{"compound": "ZrTaC2", "space_group": "P4/mmm", "system": "+1.6% biaxial strain in the (001) plane, other dimensions held", "method": "PBEsol", "calculated band-gap energy [eV]": 0.00}
{"compound": "monoclinic ZrO2", "space_group": "P21/c", "system": "+3% biaxial strain in the (001) plane", "method": "LDA", "remark": "doubtful", "electron effective mass [mₑ]": 1.52}